Simulation summary

TaTiW in Imma, orthorhombic was studied in PBE (remark: doubtful: it includes the strain energy of another functional's geometry), where its ΔEf equals 0.00 eV atom⁻¹.